DFT results

When RbKNaTaSe4 [I-4] is calculated with DFT-LDA, the calculated E_g is 2.05 eV. We ran DFT (PBEsol) on AgYZn4 [P6/mmm] and found that its bulk modulus B_0 is 89 GPa.